Simulation summary

Task: estimate the DFT (PBE) result for an isolated sheet of germanium(II) sulfide.
Answer: E_vac − E_VBM 5.08 eV

Q: What does DFT (PBE) give for CdZnSSe (Pmm2) (+2% biaxial strain in the (010) plane, other dimensions held)?
A: The lowest ω_opt(Γ) (< 0 if imaginary) is 61.30 cm⁻¹.